DFT results

Within r2SCAN meta-GGA, Mn5Co2Rh2Au4Si (Cmmm) is found to have a magnetic moment per atom of 0.0 μB/atom.

Within r2SCAN meta-GGA, AlNiSc (P-62m) is found to have a magnetic moment per atom of 0.0 μB/atom.

BiY2N (Cmcm) was studied in r2SCAN meta-GGA, where its magnetic moment per atom equals 0.0 μB/atom.

Within r2SCAN meta-GGA, La2Y2O4TeF2 (I4/mmm) is found to have a magnetic moment per atom of 0.0 μB/atom.

Within r2SCAN meta-GGA, GaBeCuSrSe4 (P3_1) is found to have a magnetic moment per atom of 0.0 μB/atom.

Ta24AuBa5O66 (C2) was studied in r2SCAN meta-GGA (remark: the magnetic order is undecided), where its magnetic moment per atom equals 0.0 μB/atom.

bismuth pyrostannate (P4_12_12) was studied in r²SCAN+rVV10, where its magnetic moment per atom equals 0.0 μB/atom.

ReSi15N32 (R-3) was studied in r2SCAN meta-GGA, where its magnetic moment per atom equals 0.0 μB/atom.

TiNa2TeO6 (R3) was studied in r2SCAN meta-GGA, where its magnetic moment per atom equals 0.0 μB/atom.

Ca4GeSeS4 (P21/m) was studied in r²SCAN+rVV10, where its magnetic moment per atom equals 0.0 μB/atom.

Within r2SCAN meta-GGA, Zn2CuNi2Si (P4/mmm) is found to have a magnetic moment per atom of 0.0 μB/atom.

mercury(II) hydroxide fluoride (P2_12_12_1) was studied in r²SCAN+rVV10, where its magnetic moment per atom equals 0.0 μB/atom.

Within r2SCAN meta-GGA, TaNi5Be2 (P4/nmm) is found to have a magnetic moment per atom of 0.0 μB/atom.

Within HSE06 hybrid DFT, indium(III) oxide (C2/m) is found to have a magnetic moment per atom of 0.0 μB/atom.

Within r2SCAN meta-GGA, Ta2Ti2In2N3 (R-3m) is found to have a magnetic moment per atom of 0.0 μB/atom.

Within r2SCAN meta-GGA, Pt2Fe5 (I4/mmm) (remark: the magnetic order is undecided) is found to have a magnetic moment per atom of 0.0 μB/atom.

Pr8CoV3O32As4 (I-4) was studied in r2SCAN meta-GGA (remark: 4f moments left out), where its magnetic moment per atom equals 0.0 μB/atom.

Within r2SCAN meta-GGA, MnTiGe (Pnma) is found to have a magnetic moment per atom of 0.0 μB/atom.

Within HSE06 hybrid DFT, MgLaPO (P4/nmm) is found to have a magnetic moment per atom of 0.0 μB/atom.

Ga2Zr7N7 (P4/nmm) was studied in DFT-LDA, where its magnetic moment per atom equals 0.0 μB/atom.

Within r2SCAN meta-GGA, Be2PCl (I-42d) is found to have a magnetic moment per atom of 0.0 μB/atom.

Zn3Sr3Te2O12 (Ia-3d) was studied in r²SCAN+rVV10, where its magnetic moment per atom equals 0.0 μB/atom.

Within HSE06 hybrid DFT, TiInTl3GeO10 (Pmc2_1) is found to have a magnetic moment per atom of 0.0 μB/atom.

Cs7Zn12InSe16 (Cm) was studied in r²SCAN+rVV10, where its magnetic moment per atom equals 0.0 μB/atom.

SrSiF (R-3m) was studied in r²SCAN+rVV10, where its magnetic moment per atom equals 0.0 μB/atom.

Within r²SCAN+rVV10, Ga4La3Ba (Pmm2) is found to have a magnetic moment per atom of 0.0 μB/atom.

Within HSE06 hybrid DFT, Ta12MoO33 (C2) is found to have a magnetic moment per atom of 0.0 μB/atom.

AlMn3Ti3Si2 (P-62m) was studied in r2SCAN meta-GGA, where its magnetic moment per atom equals 0.8 μB/atom.

Within r2SCAN meta-GGA, ordered MnCoGe0.5Si0.5 (P4mm) is found to have a magnetic moment per atom of 0.0 μB/atom.

Au5Ca (P6/mmm) was studied in r2SCAN meta-GGA, where its magnetic moment per atom equals 0.0 μB/atom.

Within r2SCAN meta-GGA, Tl2Zr3C2 (R-3m) is found to have a magnetic moment per atom of 0.0 μB/atom.

Within r2SCAN meta-GGA, ordered RbIn0.5Ga0.5F3 (Fm-3m) is found to have a magnetic moment per atom of 0.0 μB/atom.